[rVV10] C4H10N2O4 in P212121, -1% biaxial strain in the (001) plane: hole eff. mass (directional harmonic avg.) = 4.723 m_e, strain-induced change in total energy = 0.237 meV atom⁻¹, direction-averaged in-plane stress σ_ip (positive for tension) = -0.476 GPa